First-principles data

Compound	Space group	Functional	Remark	Second-order elastic constant C11 [GPa]	Second-order elastic constant C12 [GPa]	Second-order elastic constant C13 [GPa]	Second-order elastic constant C33 [GPa]	Second-order elastic constant C44 [GPa]
Mo	I4/mmm	LDA	doubtful: the cell is unstable against strain in DFT	403.4	247.9	197.5	363.6	38.84